{"compound": "CuLaPb", "space_group": "P6₃/mmc", "method": "rev-vdW-DF2", "remark": "doubtful: it includes the strain energy of another functional's geometry", "formation energy per atom [eV/atom]": -0.42}
{"compound": "indium(II) sulfide (InS)", "system": "nanosheet, uniaxial ε = +2.4% along the shortest lattice translation", "method": "PBE+D3(BJ)+SOC", "m_e* [m_e]": 0.24}
{"compound": "In2VPO8", "space_group": "Amm2", "system": "+2.4% biaxial strain in the (001) plane", "method": "rev-vdW-DF2", "m_e* [m_e]": 0.51}
{"compound": "Zr5SiN8", "space_group": "I-4", "method": "PET-OMat-S (machine-learned potential)", "formation energy per atom [eV/atom]": -1.37}
{"compound": "La5Sn3", "space_group": "P63/mcm", "system": "+3% biaxial strain in the (10-10) plane, other dimensions held", "method": "MACE-MPA-0 (machine-learned potential)", "energy relative to the unstrained structure [meV per atom]": 14.85, "direction-averaged in-plane stress σ_ip (positive for tension) [GPa]": 2.291}
{"compound": "AlInO₃", "space_group": "R3c", "method": "MACE-MPA-0+D3(BJ) (machine-learned potential)", "C44 [GPa]": 91.20}
{"compound": "O₁₃Ta₆", "space_group": "C2/m", "system": "+1.6% (001) biaxial strain", "method": "rSCAN", "DOS within ~0.4 eV of E_F [states/eV per atom]": 0.282}
{"compound": "Co₆Ga₂Mn₃Sn", "space_group": "P3̄m1", "method": "CHGNet 0.3.0 (machine-learned potential)", "mean atomic volume [A^3/atom]": 12.3}
{"compound": "FeMnTi₂", "space_group": "P4/mmm", "method": "SevenNet-l3i5 (machine-learned potential)", "frequency of the lowest Γ-point optical mode (negative values denote imaginary frequencies) [1/cm]": 186.4}
{"compound": "lithium aluminide (LiAl)", "space_group": "Fd3̄m", "system": "in the unit cell of LiGa", "method": "GGA-PBEsol", "frequency of the lowest Γ-point optical mode (negative values denote imaginary frequencies) [1/cm]": 305.6}
{"compound": "epsilon1-Cu3Ge", "space_group": "Pmmn", "method": "r2SCAN+D3(BJ)", "DOS within ~0.2 eV of E_F [states/eV per atom]": 0.263}
{"compound": "LaLuO₆Sc₂", "space_group": "Pm", "method": "GGA-PBE", "remark": "doubtful: it includes the strain energy of another functional's geometry", "formation energy per atom [eV/atom]": -3.36}
{"compound": "AlB2-type yttrium diboride", "system": "+1.6% (0001) biaxial strain", "method": "GGA-PBE", "remark": "without LO-TO splitting", "highest phonon wavenumber at q = 0 (without LO–TO splitting) [1/cm]": 589}
{"compound": "Ba₃HfO₉Ti₂", "space_group": "Amm2", "method": "WC", "remark": "doubtful: it includes the strain energy of another functional's geometry", "formation energy per atom [eV/atom]": -3.30}
{"compound": "LaLuAl2O6", "space_group": "Imm2", "method": "GGA-PBE", "remark": "doubtful", "reciprocal of the direction-averaged inverse hole effective mass [m_e]": 0.998}
{"compound": "CdMgSSe", "space_group": "P3m1", "system": "uniaxial [11̄00] strain of +1.5%, laterally clamped", "method": "LDA", "m_e* [m_e]": 0.14}
{"compound": "MoTe₄W", "space_group": "P6̄m2", "method": "LDA+SOC", "K_0 [GPa]": 45}
{"compound": "O₅SbTa", "space_group": "I4mm", "system": "pressure: 9 GPa", "method": "GGA-PBE", "computed E_g (direct) [eV]": 2.128}
{"compound": "CdGa₄O₈Zn", "space_group": "F4̄3m", "method": "GGA-PBE", "formation energy per atom [eV/atom]": -1.69}
{"compound": "Al₂Cd₂Li", "space_group": "P4/nmm", "method": "PET-OMAD-S (machine-learned potential)", "remark": "without LO-TO splitting", "highest phonon wavenumber at q = 0 (without LO–TO splitting) [1/cm]": 326}
{"compound": "Al₂SnZr", "space_group": "Pmm2", "system": "under uniaxial strain of +1% in the [100] direction", "method": "GGA-PBE", "DOS within ~0.2 eV of E_F [states/eV per atom]": 0.424, "energy relative to the unstrained structure [meV per atom]": 0.834, "applied uniaxial stress (σ > 0 for tension) [GPa]": 1.243}
{"compound": "gallium monophosphide (GaP)", "space_group": "R3̄m", "method": "GW (G₀W₀@PBE)", "computed band gap [eV]": 1.28, "experiment": "GaP (phase not stated): band gap = 2.2 eV (probably indirect, optical absorption)"}
{"compound": "Al₃As₅Ga₃P", "space_group": "P3m1", "method": "LDA", "reciprocal of the direction-averaged inverse hole effective mass [m_e]": 0.190}
{"compound": "AsCu₃S₂Se₂", "space_group": "Cmm2", "method": "r²SCAN", "mean atomic volume [A^3/atom]": 19.7}
{"compound": "AlN₂Sc", "space_group": "Pm", "method": "GGA-PBE", "m_e* [m_e]": 0.35}
{"compound": "Mg2CdZn2S5", "space_group": "Imm2", "method": "MACE-MPA-0 (machine-learned potential)", "mean atomic volume [A^3/atom]": 22.5}
{"compound": "N₂ScY", "space_group": "I4₁/amd", "method": "PET-OMat-S (machine-learned potential)", "mean atomic volume [A^3/atom]": 13.2}
{"compound": "N₂PbTi", "space_group": "P4/nmm", "method": "rSCAN", "remark": "doubtful", "m_e* [m_e]": 0.34}
{"compound": "CuAlTi2O6", "space_group": "R3", "system": "-1.2% biaxial strain in the (0001) plane", "method": "WC", "computed E_g (direct) [eV]": 1.125}
{"compound": "NbW3S7Se", "space_group": "Pm", "system": "-2% biaxial strain in the (001) plane", "method": "PBE+D3(BJ)", "longest center-to-vertex distance in the W coordination polyhedron [Å]": 2.528, "lattice strain Δd/d_0 of the (001) planes [%]": 0.604}
{"compound": "FeNbSe₄", "space_group": "P6̄m2", "system": "-1.2% (0001) biaxial strain", "method": "LDA", "net magnetization [μB per atom]": 0.24}
{"compound": "ScGa2AlN4", "space_group": "P-42m", "system": "at 16 GPa", "method": "GGA-PBEsol", "mean atomic volume [A^3/atom]": 11.0}